DFT results

* CrRh2Te4 (space group C2/m, No. 12): r2SCAN elastic tensor component C46 1.7 GPa